DFT results

We ran PET-OMAD-S (machine-learned potential) on SbSn5 in Cm, monoclinic (+1.12% shear strain between [010] and [100]) and found that its strain-induced change in total energy is 0.138 meV/atom and its τ_shear is 0.156 GPa.

We ran PBE on O12Sb4Si3 in I-43d, cubic and found that its CBM effective mass is 1.42 m0.

When ordered Ta0.5Nb0.5ZrO4 in P-4m2, tetragonal is calculated with PBEsol, the formation energy is -2.99 eV per atom.

We ran vdW-DF on ordered CdS0.5Se0.5 in R3m, rhombohedral (+1% biaxial strain in the (0001) plane) and found that its harmonic mean of the directional hole effective masses is 0.239 m0, its strain-induced change in total energy is 1.385 meV/atom and its average in-plane stress (tensile positive) is 0.726 GPa.

We ran MACE-MPA-0 (machine-learned potential) on ordered Sn0.25Si0.75 in R3m, rhombohedral and found that its V/N is 24.0 Å³/atom.

We ran PET-MAD-S 1.6 (machine-learned potential) on 2H-CSi in P63mc, hexagonal (+1.2% uniaxial strain along [1-100]) and found that its strain-induced change in total energy is 2.012 meV/atom and its σ (uniaxial, tension positive) is 5.158 GPa.

When ordered Sn0.25Ge0.125Si0.625 in Cm, monoclinic is calculated with MACE-MPA-0 (machine-learned potential), the V/N is 24.2 Å³/atom.

When NbReS4 in P-6m2 is calculated with rev-vdW-DF2, the formation energy is -0.83 eV per atom.

Measurements on GaAs (F-43m) find a band gap of 1.42 eV (300 K, bulk). We ran GW (G0W0@PBE) on zinc-blende GaAs in F-43m and found that its theoretical minimum vertical band gap is 1.208 eV.

When Th2FeN3 in Immm is calculated with LDA, the formation energy is -1.63 eV per atom.

When Ag3Au3Sn2 in P-6m2, hexagonal is calculated with MACE-MPA-0 (machine-learned potential), the G_VRH is 11.81 GPa, the isotropic Young's modulus in the Voigt–Reuss–Hill (VRH) scheme is 33.67 GPa, the elastic stiffness c11 is 85.91 GPa, the elastic stiffness c12 is 67.18 GPa, the elastic stiffness c13 is 67.76 GPa and the elastic stiffness c33 is 95.62 GPa.

We ran PBE on Zn2SSe in P63mc and found that its V/N is 21.9 Å³/atom.